barium yttrium copper selenide BaYCuSe$_{3}$ [Cmcm], substitutional magnesium on the copper site, growth conditions most conducive to defect formation; r2SCAN+rVV10 with HSE06 band edges (remark: further charges may be stable); formation energy with Fermi level in mid gap: 0.34 eV
anti-Ruddlesden-Popper Ca$_{4}$Sb$_{2}$O, interstitial hydrogen, growth conditions most conducive to defect formation; r2SCAN+rVV10 with HSE06 band edges; formation energy with Fermi level in mid gap: 1.45 eV